| Compound | Functional | Length of the new hydrogen–chlorine bond in the second reaction product [Å] | Second-product Mayer bond order for the newly created H–Cl bond |
|---|---|---|---|
| gas-phase reaction WHCl4 + H2 → WH2Cl3 + HCl | ωB97X-D3(BJ) | 1.28 | 0.99 |